Q: What does RPBE ΔSCF on r2SCAN+rVV10 geometries give for a surface Mo atom (bonded to O and 10 Mo, and to O of the adsorbate; 1.1 Å below the adsorbate-free surface's top heavy atom) beside the adsorbed product of the step H2O → OH* + H* (H2O dissociates at a bond to H) on 0.5 ML O(3-fold hollow)/Mo(110)-(2×1) (adsorption density 0.89 nm⁻²) (remark: the product may have lower forms)?
A: The EB(Mo 3d5/2) (EF = 0, calibrated to one experimental line) is 228.11 eV and the Mo 3d5/2 CLS relative to the substrate component is 0.22 eV.